At the HSE06 level, Rb3Mn2PaO8 (C2) shows a theoretical energy gap of 2.26 eV. At the r2SCAN level, Y2Cu2Sn (Cmmm) shows a theoretical energy gap of 0.00 eV. According to r2SCAN, ScCo2In (Pmma) has a theoretical energy gap of 0.00 eV. At the r²SCAN+rVV10 level, K3La2BiS6 (C2/m) shows a theoretical energy gap of 3.12 eV.